DFT results

crystal  space group  functional  result
Cu6Zn2Ga  #12  r2SCAN  plasma frequency 8.40 eV; rms Fermi velocity 11.1 ×10⁵ m/s; resistivity times mean free path 7.91 ×10⁻¹⁶ Ω m²; lowest plasma frequency 8.00 eV; highest plasma frequency 8.92 eV; resistivity times mean free path along best axis 7.16 ×10⁻¹⁶ Ω m²
Ti5Fe3  #123  r2SCAN  unscreened plasma energy of free electrons 3.41 eV; least unscreened plasma energy over polarisations 2.35 eV; lowest plasmon 10.06 eV; sunlight absorbed by an opaque piece 42 %; daylight through a 10 nm film 13 %; width of hyperbolic range 0.00 eV
Ba2IrZn  #38  r2SCAN  interband ε2 (0.5 eV) 12; interband ε2 (0.75 eV) 21; interband ε2 (1 eV) 25; interband ε2 (1.25 eV) 18; interband ε2 (1.5 eV) 16; interband ε2 (2 eV) 16
Zr2Pt2In  #127  r2SCAN  states at the Fermi level per eV per atom of its element (Zr 4d) 0.59; states at the Fermi level per eV per atom of its element (Pt 5d) 0.16; states at the Fermi level per eV per atom of its element (In 5s) 0.026; states at the Fermi level per eV per atom of its element (In 5p) 0.28
CaAl2S4  #62  r2SCAN  nearest neighbours (Al–S) 2.24 Å; nearest neighbours (Ca–S) 2.78 Å
C18H15Cl6NO5  #1  r2SCAN+rVV10  gap slope with pressure -58.0 meV/GPa; calculated gap slope with log volume 0.72 eV; calculated least direct gap slope with log volume 0.64 eV; hydrostatic bulk modulus 12.4 GPa
KBaAs  P63/mmc  r2SCAN+rVV10  mean Bader basin volume (K) 21.8 Å³; mean Bader basin volume (Ba) 29.7 Å³; mean Bader basin volume (As) 46.8 Å³
Mg3Ni8Sn  #160  r2SCAN  electrons per atom (filled shells, Ni 3d) 8.9; band centre from the Fermi level (filled shells, Ni 3d) -1.88 eV; electrons per atom (filled shells, Sn 5s) 1.6; band centre from the Fermi level (filled shells, Sn 5s) -8.27 eV; electrons per atom (filled shells, Sn 5p) 3.2; band centre from the Fermi level (filled shells, Sn 5p) -4.48 eV
Mo5O12F3  #1  r2SCAN+U  mean Bader basin volume (Mo) 9.2 Å³; mean Bader basin volume (O) 15.2 Å³; mean Bader basin volume (F) 14.6 Å³
Sr2Eu2SbAsO  #107  r2SCAN+rVV10  magnetic moment 2.00 μB/atom
Ba2Pt4Sn3Bi  #115  r2SCAN  resistivity times mean free path along worst axis 65.7 ×10⁻¹⁶ Ω m²
CsMgFe2Cl8  #2  HSE06  calculated least direct gap 1.47 eV